Calculated properties

HSE06 run on wurtzite GaN (P63mc), Re on Ga's site, charge +3, spin 1/2, about Cs symmetry, nucleus: Ga with 4 N at 1.92 to 2.08 Å, 3.28 Å from the atom with the most spin, mean of 2 alike (remark: the isotropic part lacks core polarization) finished: gallium-69 contact hyperfine constant = 38.4 MHz, b(⁶⁹Ga) (axial hf term, A∥ = a + 2b) = 5.83 MHz
HSE06 run on beta-gallium oxide (#12), Mg on the Ga site next to Sn on the Ga site (Mg_{Ga}–Sn_{Ga}), charge +1, spin 1/2, on the Ga site with 6 O at a mean 2.00 Å and the Ga site with 6 O at a mean 2.00 Å, about C1 symmetry, nucleus: Ga with 4 O at 1.81 to 1.92 Å, 1.92 Å from the atom with the most spin (remark: the isotropic part lacks core polarization) finished: gallium-69 contact hyperfine constant = -75.1 MHz, b(⁶⁹Ga) (axial hf term, A∥ = a + 2b) = 2.08 MHz
r2SCAN on HSE06 geometries run on cubic gallium arsenide, Ti interstitial (Ti_{i}), charge +2, spin 1, about C3v symmetry, nucleus: Ga with 4 As at 2.38 to 2.56 Å and 1 Ti at 2.66 Å, 2.66 Å from the atom with the most spin, mean of 3 alike (remark: the isotropic part lacks core polarization; in a test radical the isotropic part was over 25% off the all-electron value) finished: gallium-69 contact hyperfine constant = -24.6 MHz, b(⁶⁹Ga) (axial hf term, A∥ = a + 2b) = 4.37 MHz
r2SCAN on HSE06 geometries run on 4H-silicon carbide (#186), Ga on the Si site next to Mg on the Si site (Ga_{Si}–Mg_{Si}), 4H polytype, charge -1, spin 1, on the hexagonal site of Si and the quasi-cubic site of Si, about C1 symmetry, nucleus: Ga with 4 C at 1.98 to 1.99 Å, part of the defect, 1.98 Å from the atom with the most spin (remark: the ground state is unsure; the isotropic part lacks core polarization; in a test radical the isotropic part was over 25% off the all-electron value) finished: gallium-69 contact hyperfine constant = -48.5 MHz, b(⁶⁹Ga) (axial hf term, A∥ = a + 2b) = 2.24 MHz
HSE06 run on IGZO (#10), W on the Ga site (W_{Ga}), Ga and Zn ordered in rows, charge +1, spin 1, about Cs symmetry, nucleus: Ga with 4 O at 1.88 to 1.90 Å, 3.19 Å from the atom with the most spin (remark: the isotropic part lacks core polarization) finished: gallium-69 contact hyperfine constant = 117 MHz, b(⁶⁹Ga) (axial hf term, A∥ = a + 2b) = 2.13 MHz
HSE06 run on diamond cubic silicon, Ga substitutional next to a Mn interstitial (Ga_{Si}–Mn_{i}), charge 0, spin 2, about Cs symmetry, nucleus: Ga with 4 Si at 2.34 to 2.47 Å and 1 Mn at 2.49 Å, part of the defect, 2.49 Å from the atom with the most spin (remark: the isotropic part lacks core polarization) finished: gallium-69 contact hyperfine constant = -20.4 MHz, b(⁶⁹Ga) (axial hf term, A∥ = a + 2b) = -2.97 MHz